Q: What does r2SCAN give for missing O atom with S added, near the boundary of amorphous SiO₂ on amorphous InGaZnO₄ (z = 1.3 Å into amorphous InGaZnO₄, with z = 0 at interface 1) (remark: one site in one model; a lower structure may be missing; the passivant doesn't stay bonded at the defect; includes a wider rearrangement of the stack; an unsure charge correction; its depth differs with its charge; not checked against measurements)?
A: The passivation reaction energy (negative if exothermic) exchanging atoms with orthorhombic S8 (Fermi level at mid-gap of amorphous InGaZnO4) is -1.21 eV and the passivation reaction energy (negative if exothermic) from H2S, releasing H2 (Fermi level at mid-gap of amorphous InGaZnO4) is -0.93 eV.